Calculated properties

Q: What does vdW-DF2 give for F2 on the bare copper (111) surface (coverage 1.14 per nm², reacted: split into 2 × F (on Cu), 1 F-F bond opened)?
A: The shortest F_ads–Cu_surf bond distance is 2.07 Å.